Computed values

crystal, space group, system, method, E_vac − E_VBM [eV]
wurtzite InN, P63mc, "(11-20) surface, 7.1 Å film", HSEsol, 6.0